compound, symmetry, system, method, mean outward NN displacement Δr around the defect [Å], maximum atomic displacement in the host lattice [Å]
LaIrIn5, P4/mmm, "neutral La vacancy, 28-atom cell", PBE, -0.112, 0.148
MoP (molybdenum monophosphide), "P3m1, #156", "neutral P on the Mo site, +2.4% biaxial strain in the (0001) plane, 36-atom supercell", PBEsol, 0.027, 0.070